Computed values

When CaYSb in I4/mmm is calculated with r²SCAN+rVV10, the spontaneous magnetization is 0.084 T and the degree of spin polarisation at the Fermi energy is -26 %.